When Zr₄GeSi [I422] (-4.5% (100) biaxial strain) is calculated with HISS, the DOS near E_F (about ±0.2 eV) is 0.307 states/eV per atom, the E_strain is 79.54 meV per atom and the avg. in-plane stress (+ = tension) is -15.74 GPa.